crystal & system & method & remark & 0 K thermochemical threshold energy [eV] \\
\hline
dissociative ionization of gas-phase RuCl4 by electron impact to give RuCl3⁺ + Cl + 2e⁻ & - & r²SCAN-D4//ωB97X-D3(BJ) & not checked against measurements; a ground state's spin is unsure & 11.86 \\
dissociative ionization of gaseous MgHCl into MgH + Cl⁺ + 2 e⁻ by electron impact & - & PBE0-D3(BJ)//ωB97X-D3(BJ) & not checked against measurements & 17.72 \\
gas-phase dissociative electron attachment e⁻ + Si(nPr)(OMe)3 → Si(nPr)(OMe)2 + OCH3⁻ & - & r²SCAN-D4//ωB97X-D3(BJ) & not checked against measurements & 3.49 \\
gas-phase dissociative electron attachment e⁻ + Ta(NtBu)Cl3 → TaCl3 + NtBu⁻ & - & PBE0-D3(BJ)//ωB97X-D3(BJ) & not checked against measurements; a ground state's spin is unsure & 5.97 \\
gas-phase ion-pair formation e⁻ + AuMe(PMe3) → AuMe⁻ + PMe3⁺ + e⁻ & - & r²SCAN-D4//ωB97X-D3(BJ) & not checked against measurements & 8.93 \\
the gas-phase dissociative electron attachment e⁻ + AuCl(N2) → AuCl⁻ + N2 & - & r²SCAN-D4//ωB97X-D3(BJ) & not checked against measurements & -0.79 \\
the gas-phase dissociative ionization e⁻ + B(tBu)Cl2 → BCl2 + tBu⁺ + 2 e⁻ & - & B2GP-PLYP-D3(BJ)//ωB97X-D3(BJ) & not checked against measurements & 10.78 \\
dissociative ionization of gas-phase SO2F by electron impact to give SOF⁺ + O + 2e⁻ & - & B2GP-PLYP-D3(BJ)//ωB97X-D3(BJ) & not checked against measurements & 13.36 \\
dissociative ionization of gaseous ZrCl3(NC4H8) into ZrCl2(NC4H8) + Cl⁺ + 2 e⁻ by electron impact & ligand: pyrrolidino & ωB97M-V//ωB97X-D3(BJ) & not checked against measurements & 18.00 \\
the gas-phase dissociative ionization e⁻ + ScCl2(SMe) → ScCl(SMe) + Cl⁺ + 2 e⁻ & - & r²SCAN-D4//ωB97X-D3(BJ) & not checked against measurements & 18.43 \\
gas-phase dissociative ionization e⁻ + LaCl2(NEtMe) → LaCl(NEtMe)⁺ + Cl + 2 e⁻ & - & PBE0-D3(BJ)//ωB97X-D3(BJ) & not checked against measurements & 10.43 \\
electron-induced dipolar dissociation of gaseous GaF2Br into F⁻ and GaFBr⁺ & - & ωB97M-V//ωB97X-D3(BJ) & not checked against measurements & 10.17 \\
gas-phase ion-pair formation e⁻ + PHMe2 → PHMe⁺ + CH3⁻ + e⁻ & - & CCSD(T)//ωB97X-D3(BJ) & not checked against measurements & 11.69 \\
gas-phase DEA reaction IrHCl + e⁻ → IrCl + H⁻ & - & r²SCAN-D4//ωB97X-D3(BJ) & not checked against measurements & 2.22 \\
gas-phase ion-pair formation e⁻ + GaMe2I → GaMeI⁺ + CH3⁻ + e⁻ & - & B2GP-PLYP-D3(BJ)//ωB97X-D3(BJ) & not checked against measurements & 9.77 \\
dissociative (e,2e) ionization of gas-phase Rh(CO)(PH3) to PH3⁺ and neutral Rh(CO) & - & CCSD(T)//ωB97X-D3(BJ) & not checked against measurements & 11.27 \\
the gas-phase dissociative electron attachment e⁻ + CHF2I → CHFI + F⁻ & - & B2GP-PLYP-D3(BJ)//ωB97X-D3(BJ) & not checked against measurements & 1.51 \\
gas-phase dissociative ionization e⁻ + SiCl2(NCMe) → SiCl2 + MeCN⁺ + 2 e⁻ & NCMe: acetonitrile & CCSD(T)//ωB97X-D3(BJ) & not checked against measurements & 12.53 \\
the gas-phase dissociative ionization e⁻ + ZnMe(dmp) → ZnMe + dmp⁺ (rearranged) + 2 e⁻ & dmp: 3-dimethylaminopropyl & B2GP-PLYP-D3(BJ)//ωB97X-D3(BJ) & not checked against measurements & 8.22 \\
the gas-phase dissociative ionization e⁻ + Co(CO)(NO)(OH2) → Co(CO)(NO)⁺ + H2O + 2 e⁻ & - & r²SCAN-D4//ωB97X-D3(BJ) & not checked against measurements & 8.71 \\
gas-phase dissociative electron attachment e⁻ + SiF3(OPh) → SiF2(OPh)⁻ + F & - & r²SCAN-D4//ωB97X-D3(BJ) & not checked against measurements & 4.64 \\
dissociative electron attachment to gas-phase Rh(SiH3)(CO)2 producing Rh(SiH3)(CO)⁻ and CO & - & ωB97M-V//ωB97X-D3(BJ) & not checked against measurements & -0.01 \\
gas-phase dissociative electron attachment e⁻ + MoCp2Cl → MoCpCl + Cp⁻ & - & r²SCAN-D4//ωB97X-D3(BJ) & not checked against measurements & 1.73 \\
gas-phase DEA channel B(CF3) + e⁻ → B⁻ + CF3 & - & B2GP-PLYP-D3(BJ)//ωB97X-D3(BJ) & not checked against measurements & 3.00 \\